{"compound": "monoclinic KNaNpO3", "space_group": "P21/m, #11", "method": "HSE", "calculated band gap [eV]": 2.9}
{"compound": "C7H5NOS", "space_group": "P-1", "method": "r2SCAN+rVV10", "mean Bader basin volume (C) [Å³]": 10.0, "mean Bader basin volume (H) [Å³]": 5.7, "mean Bader basin volume (O) [Å³]": 17.6, "mean Bader basin volume (N) [Å³]": 14.1, "mean Bader basin volume (S) [Å³]": 23.6}
{"compound": "CaP7", "space_group": "P21/c", "method": "r²SCAN", "field gradient Vzz (Ca) [×10²¹ V/m²]": 1.46, "field gradient's asymmetry (Ca)": 0.24, "quadrupole coupling size (Ca) [MHz]": 1.44, "highest NQR line (Ca) [MHz]": 0.307}
{"compound": "hexagonal Sc2Ru3Al", "space_group": "P63/mmc, #194", "method": "r²SCAN", "reflectance (450 nm) [%]": 61, "reflectance (550 nm) [%]": 60, "reflectance (633 nm) [%]": 60, "reflectance (650 nm) [%]": 59}
{"compound": "RbUReO6", "space_group": "Imm2", "method": "r2SCAN+U", "energy above hull [meV/atom]": 117, "density [g/cm³]": 6.57}
{"compound": "tetragonal Ba2AgZn3Sn4", "space_group": "P-4m2, #115", "method": "r²SCAN", "shear modulus [GPa]": 24.5, "Young's modulus [GPa]": 63.4, "Poisson ratio": 0.29, "density [g/cm³]": 6.76, "hydrostatic bulk modulus [GPa]": 51.1, "universal anisotropy index": 0.11}
{"compound": "tetragonal CaScTiPt2", "space_group": "I-4m2, #119", "method": "r²SCAN", "states at Fermi level with spin-orbit coupling [per eV per atom]": 0.90, "cohesive energy with spin-orbit coupling [eV/atom]": 5.16}
{"compound": "cubic Sc12MgNi6", "space_group": "Im-3, #204", "method": "r²SCAN", "mean Bader charge (Sc) [e]": 1.17, "mean Bader charge (Mg) [e]": -1.70, "mean Bader charge (Ni) [e]": -1.94}
{"compound": "OsHBrCl6", "space_group": "P1", "method": "r2SCAN+rVV10 shifted to the HSE06 gap", "refractive index at long wavelengths": 2.46, "electronic permittivity": 6.03, "refractive index at 589 nm": 1.85, "birefringence at long wavelengths": 1.144, "birefringence at 589 nm": 0.523, "onset of direct absorption at 1 per μm [eV]": 1.33}
{"compound": "LaMnAl4", "space_group": "Pmma", "method": "r²SCAN", "elastic constant (C11) [GPa]": 144, "elastic constant (C12) [GPa]": 53.9, "elastic constant (C13) [GPa]": 30.6, "elastic constant (C22) [GPa]": 140, "elastic constant (C23) [GPa]": 36.3, "elastic constant (C33) [GPa]": 129}
{"compound": "tetragonal AgPbInF6", "space_group": "P42nm, #102", "method": "r²SCAN", "hole mass (in the ab plane) [m_e]": 5.1}
{"compound": "monoclinic MoMn2P12", "space_group": "C2/c, #15", "method": "r²SCAN", "elastic constant (C11) [GPa]": 291, "elastic constant (C12) [GPa]": 67.1, "elastic constant (C13) [GPa]": 79.7, "elastic constant (C22) [GPa]": 358, "elastic constant (C23) [GPa]": 43.5, "elastic constant (C33) [GPa]": 316}